Calculated properties

- monoclinic TaO2 (space group P2_1/c, monoclinic), (010) slab, 4.8 Å film: r2SCAN E_surf 1.4 J/m²